Calculated properties

*CH₃OH decomposition to *CH₃ + *OH over the Ni/Si-terminated (010) facet of NiSi (lattice constants b < a < c)
functional: r2SCAN+rVV10//rev-vdW-DF2
remark: not checked against measurements
reaction energy (each species adsorbed separately): -1.99 eV

*SiClF₃ → *SiClF₂ + *F on TaSi₂(10-12) (Si-terminated)
functional: harmonic transition-state theory on RPBE//rev-vdW-DF2
remark: the saddle is mainly another motion than the bond's breaking
log10 of the backward rate constant in s⁻¹ (300 °C, per site at unit coverages): 2.4
log10 of the reaction probability per collision from the gas (300 °C): -14.0

gaseous WBr4⁻, quartet, anion of: tungsten tetrabromide
functional: r2SCAN-D4//ωB97X-D3(BJ)
remark: the doublet is spin-contaminated, so the true gap may differ much
electronic energy of the doublet relative to the quartet: 0.34 eV

second transition state in the aqueous oxidation of the Si-Si bond of Si(OH)2F-SiH3 (a cluster model of silicon) by H2O2, 3 further explicit waters, etchant at 1 mol/L, multistep oxidation; at this point: Si-O forms, Si-Si breaks, O-O breaks and H transfer
functional: B3LYP-D4/C-PCM
Si-Si distance (bond to the leaving group): 2.445 Å
magnitude of the imaginary frequency: 474 cm-1

4H-SiC [P63mc], As on Si's site next to a vacancy of C, on the hexagonal site of C and the hexagonal site of Si, net spin 0 μB at charge +1 and 1 μB at charge 0
functional: HSE06 + one-dimensional multiphonon theory
remark: the carrier changes its orbital on the way; other routes probably dominate; such values missed their lab check badly, and real capture can be far faster
direct multiphonon capture cross-section at 300 K (hole capture at charge 0): 5e-24 cm²
direct multiphonon capture cross-section at 150 K (hole capture at charge 0): 1.9e-24 cm²
direct multiphonon capture cross-section at 450 K (hole capture at charge 0): 1.7e-23 cm²
direct multiphonon capture coefficient at 300 K (hole capture at charge 0): 4.5e-17 cm³/s
activation energy of the capture cross-section near 300 K (hole capture at charge 0): 0.06 eV

the reaction Rh(acac)3(g) + AlH3(N(CH3)3)(g) → RhAl(s) + N(CH3)3(g) + 3 CH2CCHCCH(g) + 6 H2O(g), acac: acetylacetonate
functional: r2SCAN+rVV10//rev-vdW-DF2
remark: this method missed its lab check, putting depositions too far uphill
electronic reaction energy: 10.09 eV
reaction free energy with each gas at 1 bar (200 °C): 3.08 eV
reaction free energy with each gas at 1 bar (300 °C): 1.72 eV
reaction free energy with each gas at 1 bar (400 °C): 0.37 eV

monoclinic HfZrO₄ [Pc], Al substitutional on Hf, polar orthorhombic phase, Hf and Zr in alternate (001) planes, charge 0, spin 1/2, about C1 symmetry, nucleus: Zr with 7 O at 2.01 to 2.40 Å, 2.4 Å from the atom with the most spin
functional: r2SCAN on HSE06 geometries
remark: a lower, rearranged state exists
quadrupole coupling eQVzz/h of ⁹¹Zr: -48.9 MHz
net spin on the atom (in its Voronoi cell): -0.007 electrons

dissociation step *Al(CH₂CHCH₂)(C₂H₅)₂ → *Al(C₂H₅)₂ + *CH₂CHCH₂ on the (110) facet of CoAl terminated by both Al and Co
functional: r2SCAN+rVV10//rev-vdW-DF2
remark: the same calculation in rev-vdW-DF2 missed its lab check; the saddle has no imaginary mode on a rigid slab; the slab's lower magnetic state isn't used
energy of the transition state relative to the gas-phase reactant: -2.95 eV

antipolar orthorhombic Pbca ZrO₂ with a strontium cation fraction of 3.12% and a compensating oxygen-vacancy concentration of 1.56% of O sites, clamped to the polar phase's (001) plane at +1% biaxial strain, in its own lowest orientation, one quasi-random Zr31SrO63 cell
functional: LDA
remark: not checked against measurements
shortest edge of the pseudocubic cell: 4.961 Å
middle edge of the pseudocubic cell: 5.071 Å
longest edge of the pseudocubic cell: 5.275 Å

unsupported (011) nanosheet comprising 8 cationic layers of orthorhombic Pca21-ZrO₂, polar axis c, with 4 H2O taken up on each face and 1 × (H⁺ taken off on the positive face and H⁺ added on the negative face) per 38 Å² cell
functional: r2SCAN+rVV10
remark: the same calculation in HSE06 missed its lab check; some molecules are loosely bound and turn easily; sensitive to the arrangement of H; the k-mesh can miss a band edge
ionisation energy (from the bulk band edge, polarization's positive face): 7.06 eV
ionisation energy (from the bulk band edge, polarization's negative face): 6.12 eV

gas-phase reaction Ir(EtCp)(chd) → Ir(CH3)(chd) + cyclo[C(CH2)CHCHCHCH], chd: 1,3-cyclohexadiene
functional: r2SCAN+rVV10//PBE0-D3(BJ)
remark: the same calculation in ωB97M-V missed its lab check on main-group barriers; the saddle lies below the separated products
activation enthalpy at 298 K (one step): 298.4 kJ/mol

rutile TiO2 with 2 La for Ti and 1 O vacancy in 16 formula units, lowest arrangement found, stress-free, space group P1
functional: PBEsol
remark: not checked against measurements; the rutile cell is partly reconstructed; the rutile cell can't hold a distortion that may lower it
lowest zone-center optical phonon (47-atom cell, no LO-TO splitting): 21 cm-1
highest zone-center optical phonon (47-atom cell, no LO-TO splitting): 840 cm-1

O loss from RuO(MeC(NMe)2)* on Ru(10-15) giving Ru(MeC(NMe)2)* + O*, Me-amd: N,N'-dimethylacetamidinate
functional: harmonic transition-state theory on optB88-vdW//rev-vdW-DF2
remark: the same calculation in rev-vdW-DF2 missed its lab check on barriers
log10 of the forward rate constant in s⁻¹ (200 °C): 6.6
log10 of the forward rate constant in s⁻¹ (300 °C): 7.7
log10 of the forward rate constant in s⁻¹ (400 °C): 8.5
log10 of the backward rate constant in s⁻¹ (300 °C, per site at unit coverages): 4.3

unsupported (101) nanosheet comprising 8 cationic layers of orthorhombic Pca21-HfO₂, polar axis c, at +3% biaxial strain, bare
functional: LDA on r2SCAN+rVV10 geometries
remark: not checked against measurements; includes the effect of the field from its faces' net charge; it may have no barrier to the lower form; only metastable
excess energy per surface area (mean of both faces, relative to the equally strained crystal): 1.919 J/m²
energy relative to the bulk monoclinic (P21/c) phase without strain: 727.0 meV per cation

monoclinic InGaZnO₄ [P2/m], pair made of a F substitutional on O and a N substitutional on O, Ga and Zn ordered in rows, charge +1, spin 1/2, on the O site with 2 Ga and 2 Zn at a mean 2.03 Å and the O site with 3 In and 1 Zn at a mean 2.12 Å, about Cs symmetry, nucleus: O with 2 Ga at 1.88 to 2.21 Å and 2 Zn at 1.96 to 1.98 Å, 2.79 Å from the atom with the most spin, mean of 2 alike
functional: r2SCAN on HSE06 geometries
remark: in a test radical the isotropic part was over 25% off the all-electron value
isotropic ¹⁷O hyperfine coupling a: -14.6 MHz
axial ¹⁷O hyperfine coupling b (A∥ = a + 2b): -6.33 MHz

α-quartz SiO₂ [P3₂21], pair made of a Ga substitutional on Si and a N substitutional on O, charge -1, spin 1/2, about C1 symmetry, nucleus: O with 2 Si at 1.60 to 1.62 Å, 2.68 Å from the atom with the most spin
functional: HSE06
isotropic ¹⁷O hyperfine coupling a: -4.38 MHz
axial ¹⁷O hyperfine coupling b (A∥ = a + 2b): -1.33 MHz
quadrupole coupling eQVzz/h of ¹⁷O: -5.28 MHz
field-gradient asymmetry η: 0.29
net spin on the atom (in its Voronoi cell): 0.006 electrons
net s spin on the atom (in its PAW sphere): 0.001 electrons

cleavage of chain-like *C6 into *CCCC and *C2 on the (321) facet of Mo, chain-C6: a chain of bare carbon atoms
functional: rev-vdW-DF2
remark: this method missed its lab check; further bonds break past the saddle
activation barrier from the adsorbed reactant: 0.48 eV

Rh [Fm-3m], jump of one solute Mg atom into a neighboring Rh vacancy, 2.69 Å jump with fractional vector 0, 0.5, 0.5
functional: RPBE + a wind-force scattering model
remark: the same calculation in r2SCAN missed its lab check; its sign is often wrong in transition metals
electron-wind coefficient K, the wind's effective charge times the resistivity (negative if pushed along the electron flow) (current along the jump): 27 μΩ cm

the gas-phase ion-pair formation e⁻ + SiCl2 → SiCl⁺ + Cl⁻ + e⁻
functional: CCSD(T)//ωB97X-D3(BJ)
remark: not checked against measurements
thermochemical threshold energy at 0 K: 8.19 eV

SnS-structured monolayer SnTe, uniform polarization reversal at fixed lattice
functional: r2SCAN
remark: not checked against measurements
switching barrier: 30.26 meV per 4-atom cell

fluorine-passivated wurtzite ZnO(10-10) with 11.9 fluorine atoms per nm², ligand transfer F* + Zn(C2H5)2 → C2H5* + ZnF(C2H5), which hands C2H5 to a top Zn atom (originally bonded to 4 F and 1 O), 1.34 nm² cell
functional: RPBE//r2SCAN+rVV10
remark: r2SCAN+rVV10 missed its lab check on barriers; its electronic state is in doubt; other bonds change too; the saddle may be that of another motion; the surface is metastable, as it has a lower form; this method's largest rise lies between other states
activation barrier (from the adsorbed state): 0.22 eV
overall barrier (largest rise from any state to a later one, desorption included): 0.85 eV

bare Cu(111), H2O adsorbed on a full inhibitor layer of 3-hexyne (bound by hexyne → C6H9* + ½ H2; 2.7 per nm²), 1.48 nm² cell
functional: transition-state theory on rev-vdW-DF2//r2SCAN+rVV10
remark: r2SCAN+rVV10 missed its lab check on layers' densities and losses
Arrhenius activation energy of molecular desorption (250 °C): 0.20 eV
log10 of the rate constant of molecular desorption in s⁻¹ (150 °C): 12.1
log10 of the rate constant of molecular desorption in s⁻¹ (250 °C): 12.6
log10 of the rate constant of molecular desorption in s⁻¹ (350 °C): 12.9
log10 of the rate constant of molecular desorption in s⁻¹ (450 °C): 13.1

an isolated pair of neutral Si and Y atoms, lowest electronic state found, relative to the separate atoms
functional: scalar-relativistic CCSD(T)
remark: not checked against measurements
interaction energy (0.6 Å apart): 618.7 eV
interaction energy (0.7 Å apart): 377.6 eV
interaction energy (0.8 Å apart): 248.0 eV
interaction energy (0.9 Å apart): 168.5 eV
interaction energy (1 Å apart): 113.8 eV
interaction energy (1.1 Å apart): 75.54 eV

gamma-InSe [R3m], Sn substitutional on Se, on the 3a site with 3 In neighbours at a mean 2.65 Å
functional: r2SCAN+rVV10
Bader charge of the Sn atom (defect charge -1): -0.01 e
Bader charge of the Sn atom (defect charge -2): 0.00 e

Al-terminated TiAl(110) surface (γ phase) dosed with TiI₄ and then Al(CH₃)₃ during thermal ALD of TiAl, doses: 10 Pa for 2 s then 100 Pa for 10 s, with 5 s purges
functional: a mean-field microkinetic model on r2SCAN+rVV10//rev-vdW-DF2 (worse than guessing on published processes)
remark: this model missed its lab check; saturation is unsure, as dense layers rebuild the surface; the slab's lower magnetic state isn't used; no growth of TiAl, with solid TiC favoured; that may be false, as this functional puts deposition too far uphill; not yet steady
net Al growth per cycle (100 °C): -0.017 atoms/nm²
net Ti growth per cycle (100 °C): 0.0081 atoms/nm²

AuCu3-type MgPd₃
functional: TASK
remark: not checked against measurements
ballistic conductance per area (across the (001) plane): 0.794 ×10¹⁵ S/m²
ballistic conductance per area (across the (110) plane): 0.840 ×10¹⁵ S/m²
ballistic conductance per area (across the (111) plane): 0.843 ×10¹⁵ S/m²
ballistic conductance per area (mean over all planes): 0.828 ×10¹⁵ S/m²

NiAl [Pm-3m], neutral Ni vacancy
functional: r2SCAN
remark: not checked against measurements
formation energy (against bulk Ni): 1.06 eV

Heusler LuCu2In [Fm-3m]
functional: r2SCAN + Boltzmann transport
remark: this method missed its lab check
phonon-limited resistivity at 295 K: 14.0 μΩ cm
phonon-limited resistivity at 373 K: 17.7 μΩ cm
phonon-limited resistivity at 673 K: 31.3 μΩ cm

gas-phase ion-pair formation e⁻ + RhCp(C2H4)2 → RhCp(C2H4)⁻ + C2H4⁺ + e⁻
functional: ωB97M-V//ωB97X-D3(BJ)
remark: not checked against measurements
thermochemical threshold energy at 0 K: 10.77 eV

interstitial O in amorphous In-Ga-Zn oxide (In:Ga:Zn = 5:1:3), at a site where it rests at charge 0 as a peroxide ion, with O bonded to Ga at 1.87 Å, In at 2.20 Å, and O bonded to Zn at 1.98 Å, Zn at 2.07 Å
functional: HSE06 (relaxed in HSE06)
remark: a learned potential made the glass; not checked against measurements, and a related check on crystals missed; the RPA puts such levels lower in energy; one site in one model
transition level below conduction band (0/-2): 0.54 eV

GaSb, Zn interstitial, in the growth that favours it most, with chemical potentials relative to the elements of 0 eV for Zn
functional: r2SCAN+rVV10 with HSE06 band edges
remark: an unsure finite-size correction; a lower state may be missing; not checked against measurements
formation energy with Fermi level at valence band top (charge +2): 1.60 eV
formation energy with Fermi level at valence band top (charge +1): 1.80 eV
formation energy with Fermi level at valence band top (charge 0): 1.97 eV
formation energy with Fermi level in mid gap: 1.97 eV

the gas-phase ion-pair formation e⁻ + SiF(OMe)2 → SiF(OMe)⁻ + OCH3⁺ (rearranged) + e⁻
functional: B2GP-PLYP-D3(BJ)//ωB97X-D3(BJ)
remark: not checked against measurements
thermochemical threshold energy at 0 K: 10.09 eV